NH2/NH-terminated β-Si3N4(0001) (6.0 and 6.0 nm⁻², respectively), reaction Si-N-H* + BCl3 → Si-N-BCl2* + HCl (next cycle's ligand exchange; following N-H* + SiCl4 → N-SiCl3* + HCl and then N-SiCl3* + NH3 → N-SiCl2(NH2)* + HCl and then N-SiCl2(NH2)* + NH3 → N-SiCl(NH2)2* + HCl and then N-SiCl(NH2)2* + NH3 → N-Si(NH2)3* + HCl; the grafted Si is bonded to one NH of the surface), in-plane supercell area of 1.50 nm² by r²SCAN+rVV10 (remark: not checked against measurements) -> pre-reaction adsorption energy (negative = energetically favorable) -1.78 eV, reaction energy after byproduct desorption, relative to the separated reactants -0.62 eV, E_rxn at the preferred site among those considered (non-interacting reactants to non-interacting products) -0.78 eV, energy of reaction with all products still adsorbed, relative to the isolated reactants -0.91 eV, gaseous product desorption energy 0.29 eV
hydrogen-passivated Si0.5Ge0.5(100)-2×1 surface with a single H bonded to every dimer atom, etch step (*Ge)2(*SiH)Ge• + Cl2(g) → (*Ge)2(*SiH)GeCl + Cl(g) (the dangling bond taking Cl from Cl2), simulation cell of 1.22 nm² by HSE06-D3(BJ)//r²SCAN+rVV10 with a ωB97M-V cluster correction (remark: not checked against measurements; one random arrangement of the alloy; without the halogen atom's spin-orbit coupling) -> energy of adsorption before reaction (negative = favourable) -0.29 eV
α-quartz SiO2(0001) at an F density of 9.7 per nm², etch step (*O)SiF3 + Cl(g) → *O• + SiClF3(g) (Cl• breaking the last Si-O back bond, from the Si side; once the site has reacted with 1 HF), surface area of 1.44 nm² per cell by rev-vdW-DF2//r²SCAN+rVV10 (remark: not checked against measurements; without the halogen atom's spin-orbit coupling) -> adsorption energy of the reactant in the initial state, negative when bound -0.15 eV, reaction energy ΔE = E(separated products) − E(separated reactants) 1.18 eV, energy of the adsorbed products relative to the separated reactants, before desorption 0.82 eV
fluorinated α-Al2O3(0001) with 10.2 F/nm², ligand transfer F* + SiCl4 → Cl* + SiFCl3, which hands Cl to a top Al atom (originally bonded to 2 O and 2 F; already with 1 Cl in place of as many F), surface area of 1.37 nm² per cell by rev-vdW-DF2//r²SCAN+rVV10 (remark: not checked against measurements; the starting surface has a lower form) -> adsorption energy of the reactant in the initial state, negative when bound -0.25 eV, energy of the adsorbed products relative to the separated reactants, before desorption 0.56 eV, energy change of reaction at infinite separation of reactants and products, using the lowest-energy form of the surface found 0.77 eV
Si(100)-(2×1):Cl with one Cl per dimer atom, etch step Cl2(g) → Cl (held as an anion, near the surface but with no covalent bond to it) + Cl (on the site's own Si and its neighbour Ge), with the surface's Si-Ge parted (the first reaction of Cl2 near the Si-Ge back bond of (*Ge)2(*GeCl)SiCl; Ge in place of three of the site's Si neighbours), simulation cell of 1.18 nm² by r²SCAN+rVV10 (remark: not checked against measurements) -> energy of adsorption before reaction (negative = favourable) -0.21 eV, reaction energy ΔEr (product relative to isolated reactants) -0.17 eV
hydroxylated monoclinic HfO2(-111), with 2.3 terminal OH and 2.3 bridging OH per nm², reaction O-ZnEt* + H2O → O-Zn(OH)* + C2H6 (co-reactant's ligand exchange; following O-H* + ZnEt2 → O-ZnEt* + C2H6; the grafted Zn is bonded to one O and one OH of the surface), 1.31 nm² cell by rev-vdW-DF2//r²SCAN+rVV10 (remark: not checked against measurements) -> ΔE_ads before reaction (negative if bound) -1.20 eV, net reaction energy including product desorption, from separated reactants to separated products -1.04 eV, E(adsorbed products) − E(separated reactants), before desorption -1.35 eV, product desorption energy 0.31 eV
hydroxylated anatase TiO2(001), with 4.7 terminal OH per nm², reaction OH* + tBuOH → OtBu* + H2O (surface group's replacement), 1.28 nm² cell by r²SCAN+rVV10 (remark: not checked against measurements) -> ΔE_ads before reaction (negative if bound) -0.94 eV, net reaction energy including product desorption, from separated reactants to separated products -0.39 eV, E(adsorbed products) − E(separated reactants), before desorption -0.78 eV, product desorption energy 0.40 eV
Ge(100)-(2×1), OH + H on every dimer, non-alternating (all OH on the same side of the dimer row), reaction O-H* + SiH2Cl2 → O-SiH2Cl* + HCl (first ligand exchange), A = 1.28 nm² per surface cell by rev-vdW-DF2//r²SCAN+rVV10 (remark: not checked against measurements) -> ΔE_ads before reaction (negative if bound) -0.64 eV, net reaction energy including product desorption, from separated reactants to separated products -0.30 eV, energy change from the separated reactants to the separated products, at the energetically preferred site found -0.39 eV, E(adsorbed products) − E(separated reactants), before desorption -0.73 eV, product desorption energy 0.42 eV
clean (110) surface of AlSb, reaction H2O(g) → OH* + H* (dissociative adsorption; OH goes to the Al atom and H to the Sb atom) at two bonded surface atoms (bare Al and bare Sb), A = 1.61 nm² per surface cell by RPBE//r²SCAN+rVV10 (remark: not checked against measurements) -> ΔE_ads before reaction (negative if bound) -0.70 eV, ΔE_rxn from the separated reactants to the product -0.48 eV
bare Ir(111), reaction RuO4 → RuO3* + O* (dissociative adsorption), 1.02 nm² cell by RPBE//r²SCAN+rVV10 (remark: not checked against measurements) -> ΔE_ads before reaction (negative if bound) -1.27 eV, ΔE_rxn from the separated reactants to the product -1.26 eV, reaction energy at the most stable site found, from separated reactants to product -1.82 eV
HfF4(100), ligand transfer F* + Ga(CH3)3 → CH3* + GaF(CH3)2, which hands CH3 to a top Hf atom (originally bonded to 6 F), surface area of 1.52 nm² per cell by r²SCAN+rVV10 (remark: not checked against measurements) -> adsorption energy of the reactant in the initial state, negative when bound -1.08 eV, reaction energy ΔE = E(separated products) − E(separated reactants) 0.94 eV, energy of the adsorbed products relative to the separated reactants, before desorption -1.12 eV, E_des of the gaseous product 2.06 eV
otherwise H-covered 4H-SiC(0001) with bilayer steps, reaction SiH3CH3(g) → SiH2CH3* + H* (dissociative adsorption) at two neighbouring atoms of a step's edge (bare C and bare C), 2.62 nm² cell by rev-vdW-DF2//r²SCAN+rVV10 (remark: not checked against measurements) -> ΔE_ads before reaction (negative if bound) -0.29 eV, ΔE_rxn from the separated reactants to the product -3.85 eV
MgF2(110), ligand transfer F* + Si(CH3)3(NMe2) → NMe2* + SiF(CH3)3, which hands NMe2 to a top Mg atom (originally bonded to 5 F), surface area of 1.58 nm² per cell by HSE06-D3(BJ)//r²SCAN+rVV10 (remark: not checked against measurements) -> adsorption energy of the reactant in the initial state, negative when bound -1.35 eV, reaction energy ΔE = E(separated products) − E(separated reactants) 1.37 eV, energy of the adsorbed products relative to the separated reactants, before desorption 0.41 eV, E_des of the gaseous product 0.96 eV